## fluorinated monoclinic HfO2(-111), with 18.3 F per nm², I atom (bonded to Hf, and to Hf of the surface) of intact adsorbed HfI4, coverage 0.76 per nm²
PBEsol ΔSCF on r2SCAN+rVV10 geometries results
remark: not checked against measurements; the surface is metastable, as it has a lower form; at best metastable, as a reacted form is lower; a bond of the surface opens
I 3d5/2 core-level shift (CLS) from the line of I bound to Hf in gas-phase HfI4: -0.88 eV